compound	symmetry	functional	remark	alloy formation enthalpy from the P2/m parent compounds Y3Sc3In2N8 and Y3Al3In2N8 [meV/atom]
Al1 In2 N8 Sc2 Y3	#10	hybrid DFT (HSE06)	doubtful: it includes the strain energy of another functional's geometry	13.12